{"formula": "CaO2(001)/PbS(100) interface", "xc": "r²SCAN+rVV10", "work of separation [J/m2]": 0.42, "shortest nearest-neighbor distance across the interface [Å]": 2.94, "interface dipole [eV]": -0.19}
{"formula": "Fm-3m NiO(100) on F-43m BeTe(100)", "xc": "r²SCAN+rVV10", "work of separation [J/m2]": 1.47, "shortest nearest-neighbor distance across the interface [Å]": 1.53, "interface dipole [eV]": -1.99}
{"formula": "LaNi2(110)/La2Hf2O7(110) interface", "xc": "r²SCAN+rVV10", "remark": "this method failed a lab check: work of separation", "work of separation [J/m2]": 1.52}
{"formula": "CoAl(110) on top of TiSi-terminated Ti5Si3(10−11)", "xc": "r²SCAN+rVV10", "work of separation [J/m2]": 3.20, "W_ad (capped at 2γ_metal) [J/m2]": 3.20, "equilibrium contact angle [°]": 79, "interface spacing [Å]": 1.85}